DFT results

an independent-particle absorption spectrum (r²SCAN+rVV10, shifted to HSE06's gap) predicts that Hf7O8N4 (P1, #1) (gap: HSE06, wavelength: 589, thickness: 500) has an Abbe number V_d of 31.4.
an independent-particle absorption spectrum (r²SCAN+U, shifted to HSE06's gap) gives AgMnF3 (Cmcm) (gap: HSE06, wavelength: 589, thickness: 500) an Abbe number V_d of 31.8.
an independent-particle absorption spectrum (r²SCAN+U, shifted to HSE06's gap) gives MnTi(BO3)2 (R-3, #148) (gap: HSE06, wavelength: 589, thickness: 500) an Abbe number V_d of 14.7.
an independent-particle absorption spectrum (r²SCAN+rVV10, shifted to G0W0's gap) predicts that zinc blende MgSe (gap: G0W0, wavelength: 589, thickness: 500) has an Abbe number V_d of 26.4.
an independent-particle absorption spectrum (r²SCAN+D4, shifted to HSE06's gap) predicts that ordered AuBr0.25Cl0.75 (Pmm2, #25) (gap: HSE06, wavelength: 589, thickness: 500) has an Abbe number V_d of 14.2.
an independent-particle absorption spectrum (r²SCAN, shifted to HSE06's gap) predicts that NaAg(NO2)2 (Cm, #8) (gap: HSE06, wavelength: 589, thickness: 500) has an Abbe number V_d of 18.5.
an independent-particle absorption spectrum (r²SCAN+rVV10, shifted to HSE06's gap) gives Cs2LaIO6 (Fm-3m) (gap: HSE06, wavelength: 589, thickness: 500) an Abbe number V_d of 39.4.
an independent-particle absorption spectrum (r²SCAN+rVV10, shifted to HSE06's gap) predicts that ScHCl2 (P63/mmc) (gap: HSE06, wavelength: 589, thickness: 500) has an Abbe number V_d of 20.9.
an independent-particle absorption spectrum (r²SCAN+rVV10, shifted to HSE06's gap) predicts that PbICl (P4/nmm, #129) (gap: HSE06, wavelength: 589, thickness: 500) has an Abbe number V_d of 10.6.
an independent-particle absorption spectrum (r²SCAN, shifted to HSE06's gap) predicts that Na2ZrWN4 (I-4, #82) (gap: HSE06, wavelength: 589, thickness: 500) has an Abbe number V_d of 13.7.
an independent-particle absorption spectrum (r²SCAN, shifted to HSE06's gap) predicts that wurtzite MgS (P6_3mc, #186) (gap: HSE06, wavelength: 589, thickness: 500) has an Abbe number V_d of 25.0.
an independent-particle absorption spectrum (r²SCAN+rVV10, shifted to HSE06's gap) predicts that As2O3 (Fdd2, #43) (gap: HSE06, wavelength: 589, thickness: 500) has an Abbe number V_d of 27.6.